Calculated properties

zirconium titanium tin phosphide Zr3Ti3Sn2P (space group P-62m, No. 189) | r²SCAN | ρ: 6.542 g/cm3 | mean nearest-neighbor separation: 2.692 Å | lattice parameter a: 7.246 Å | c-axis lattice parameter: 3.828 Å | mean bond length between the Sn site and its 9 nearest neighbours: 2.927 Å